Simulation summary

Formula; Symmetry; Case; Functional; E_vac − E_F [eV]
(110) NbRu2Ti surface; Fm-3m; slab thickness = 4.4 Å; DFT-LDA; 4.27
HfSSeTe2Zr; -; 2D sheet; r²SCAN; 5.03
(111) L12 Ag3Au surface; -; slab thickness = 4.8 Å; WC; 4.94
TiAl (titanium aluminide); P-6m2; (11-20) facet, slab thickness = 5.7 Å; r²SCAN; 3.44